[HSE06+D3] monoclinic Pb₂HfO₆ in P2₁/c, no. 14: calculated band gap = 1.43 eV
[r2SCAN] Ag3AsS4 in Pmn21: ε_∞ (r2SCAN) = 7.47
[r²SCAN+rVV10] (0001)-oriented trigonal LaAcTh₄ surface in P3m1, no. 156: E_surf = 0.76 J/m2
[PBE+U] Ag(100)|NiO|NiO|NiO at +0.6% strain: electron work function = 3.63 eV, ordering energy (ΔE_ord) = 71.1 meV, in-plane stress of the film = -0.665 N/m, ideal work of separation = 0.482 J/m2
[HSE06] delafossite CuCoO2 in R-3m: calculated smallest direct gap = 3.25 eV
[r2SCAN] rhombohedral K₃Na₃La₄O₉ in R3m, no. 160: calculated band gap = 2.17 eV
[r²SCAN+rVV10] tetragonal LaZrBi in I4/mmm, no. 139: largest local moment = 0.21 Bohr magnetons, magnetization = 0.00 T, spin polarization ratio at the Fermi energy (absolute value) = 0.0 %, min(E_non-FM) − E_FM = -6 meV per magnetic atom
[HSE (25% exact exchange in Si, 33% in Ge) defect energies in mass action] annealed Ga-doped Ge (Ga content 10^20.47 cm⁻³, growth temperature 900 °C, hydrogen pressure during growth 10^0 bar, annealing temperature 725 °C): log₁₀ of the free-hole density n_h in cm⁻³ = 20.47, solid solubility as log10(atoms/cm³) = 20.72
[r2SCAN] (101̄0)-oriented hexagonal NaNbO₂ surface in P6₃/mmc, no. 194: E_surf = 1.62 J/m2
[r2SCAN] cubic CaRu₃C in Pm3̄m, no. 221: magnetic moment = 0.00 μB/atom
[r2SCAN] SrRuIr2B2 in Cmmm: formation energy from the elements = -0.47 eV/atom
[r2SCAN] hexagonal OsRh₂Ir₂ in P6₃/mmc, no. 194: formation energy from the elements = 0.00 eV/atom
[r2SCAN] tetragonal Rh₃TeS in P4mm, no. 99: formation energy from the elements = -0.36 eV/atom
[r2SCAN] orthorhombic PbZrF₆ (lead hexafluorozirconate) in Cmme, no. 67: density ρ = 6.07 g/cm^3, ΔE vs. competing phases = -10 meV atom⁻¹, cohesive energy per atom = 5.25 eV/atom [experiment: density = 5.9 g/cm³]
[r2SCAN] LaCu2P2 in P4/nmm: volume per atom = 16.8 Å3/atom
[r2SCAN] MoSi2-type FeAl₂: volume per atom = 12.7 Å3/atom